Computed values

formula & system & method & remark & result \\
\hline
gaseous SiH2(iBu) & name: dihydrido(isobutyl)silicon & binary-encounter-Bethe (BEB) theory on Hartree-Fock orbitals with an ωB97M-V threshold & not checked against measurements & maximum total electron ionization cross section σ$_{max}$ 14.8 Å²; electron kinetic energy at the ionisation cross-section peak (E$_{peak}$) 70 eV \\
reaction Cu(acac)2* + H* → Cu(acac)* + Hacac* on Al-terminated θ-CuAl2(001) & Hacac: acetylacetone (enol), acac: acetylacetonate & rev-vdW-DF2 & this method puts whole depositions too far uphill; a bond is so stretched that an adsorbate may be little more than its pieces; the surface itself rearranges & reaction energy for separately adsorbed reactants and products -0.86 eV \\